With r2SCAN+SOC, we obtain for electrons in MoO3 [Pc] a highest power factor normalised by the relaxation time at 300 K of 7.7 ×10¹⁰ W/(m K² s), a highest power factor normalised by the relaxation time at 600 K of 14 ×10¹⁰ W/(m K² s) and a highest power factor normalised by the relaxation time at 900 K of 19 ×10¹⁰ W/(m K² s).

With HSE06+SOC, we obtain for electrons in SrSi7P10 [P1] a highest power factor normalised by the relaxation time at 300 K of 8.5 ×10¹⁰ W/(m K² s), a highest power factor normalised by the relaxation time at 600 K of 27 ×10¹⁰ W/(m K² s) and a highest power factor normalised by the relaxation time at 900 K of 46 ×10¹⁰ W/(m K² s).